DFT results

formula	system	method	remark	isotropic ⁶³Cu HFCC [MHz]
anatase TiO$_2$	Cu$_{Ti}$ center, charge +2, spin 5/2, about Cs symmetry, nucleus: Cu with 6 O at 1.93 to 2.01 Å, part of the defect and with the most spin	PBEsol on HSE06 geometries	transition-metal guests' couplings missed their lab check; a lower, rearranged state exists; much of the isotropic part may be the PAW potential's error; the orbital term is left out, and may be large	-96.2